Computed values

orthorhombic TiYO₃, germanium substitutional on oxygen (4-fold site), 1 in every 24 substituted by r2SCAN+D3(BJ) => net magnetic moment of the simulation cell (spin only) 6 μB, largest local spin magnetic moment μ_spin 0.637 μB
IrPtGe2 (space group P21/m), neutral Ge vacancy (6-fold site), 32-atom cell by HSE12 => density of electronic states g(E) within roughly 0.4 eV on either side of the Fermi level 0.223 states/eV per atom
Mg6STe3Se2 (space group C2/m) by PBEsol => bulk elastic modulus 56 GPa
In₃Rh₂La₂ (space group No. 12), (100) facet, film thickness 4.7 Å by PBEsol => surface energy γ 0.91 J m⁻²
ThNiPb (space group F-43m) by SevenNet-l3i5 (machine-learned potential) => volume 24.4 Å^3/atom
InCoIrHf (space group No. 216), (110) facet, film thickness 6.7 Å by HSEsol => total magnetic moment per atom 0.24 Bohr magnetons per atom
AuCaSrAsO₆ (space group No. 8) by r²SCAN => heat of formation -1.93 eV/atom
IrSbTe (space group No. 198), (001) facet, film thickness 9.6 Å by HSE06 => average nearest-neighbor distance 2.575 Å, slab thickness between the outermost nuclei 7.958 Å, smallest interatomic separation 2.514 Å
CoV₃Ta₂ (space group No. 166), niobium substitutional on vanadium, 1 in every 12 substituted by r²SCAN => unit-cell edge length a 4.951 Å, lattice parameter c 12.29 Å, mean dopant-site bond length (CN = 6) 2.539 Å, change in cell volume per atom 1.607 %
breyite (CaSiO₃) by r²SCAN => heat of formation -3.29 eV/atom [experiment: formation enthalpy = -1635 kJ/mol (triclinic)]
ThSi2-type YSi₂ (space group No. 141), magnesium substitutional on silicon, 1 in every 20 substituted by r2SCAN+SOC => density of electronic states g(E) within roughly 0.4 eV on either side of the Fermi level 0.399 states/eV per atom
Sr₂SiS₄ (space group No. 11), selenium substitutional on sulfur (site 2 of 3), 1 in every 16 substituted by HSE06 => unit-cell edge length a 6.628 Å, b 6.666 Å, lattice parameter c 8.287 Å, average distance from the dopant atom to the nearest neighboring atom 2.260 Å, change in cell volume per atom 0.731 %